Computed values

1. tetragonal Zr<sub>3</sub>CN<sub>2</sub> (I4/mmm, no. 139): PBEsol formation energy -1.66 eV/atom
2. Ba2PbSnO6 (P4/mmm): PBE formation energy -1.91 eV/atom
3. Ta3Co8Al (C2/m): PET-OMat-S (machine-learned potential) formation energy -0.28 eV/atom
4. trigonal Ti<sub>2</sub>InS<sub>3</sub> (P-3m1, no. 164): PET-OMat-S (machine-learned potential) formation energy -1.10 eV/atom
5. trirutile Li<sub>2</sub>CrF<sub>6</sub>: PBE+U formation energy -2.96 eV/atom
6. tetragonal Tl<sub>2</sub>BC<sub>2</sub> (I4/mmm, no. 139): optB88-vdW (remark: doubtful: it includes the strain energy of another functional's geometry) formation energy 1.09 eV/atom
7. monoclinic CoPt<sub>3</sub>GeSi<sub>3</sub> (Pm, no. 6): r2SCAN (remark: doubtful: it includes the strain energy of another functional's geometry) formation energy -0.58 eV/atom
8. Nb2HfSi6 (C222): revPBE formation energy -0.52 eV/atom
9. monoclinic Hf<sub>2</sub>Nb<sub>2</sub>Si<sub>3</sub>Ge (Pm, no. 6): SevenNet-l3i5 (machine-learned potential) formation energy -0.66 eV/atom
10. LaNbO4 (P2/c): PBE (remark: doubtful: it includes the strain energy of another functional's geometry) formation energy -3.11 eV/atom
11. orthorhombic TiNbSi<sub>4</sub> (F222, no. 22): PET-OMat-S (machine-learned potential) formation energy -0.55 eV/atom
12. monoclinic KFeTe<sub>2</sub> (C2/c, no. 15): PBE (remark: doubtful: it includes the strain energy of another functional's geometry) formation energy -0.46 eV/atom
13. rhombohedral PbBi<sub>2</sub>SnO<sub>6</sub> (R3, no. 146): LDA formation energy -1.58 eV/atom
14. monoclinic ordered Sn<sub>0.25</sub>Ge<sub>0.375</sub>Si<sub>0.375</sub> (Cm, no. 8): PBE (remark: doubtful: it includes the strain energy of another functional's geometry) formation energy 0.09 eV/atom
15. TiMg (P-6m2): PBEsol formation energy 0.23 eV/atom
16. rhombohedral CdZnSn<sub>2</sub>O<sub>6</sub> (R3, no. 146): PBEsol (remark: doubtful: it includes the strain energy of another functional's geometry) formation energy -1.58 eV/atom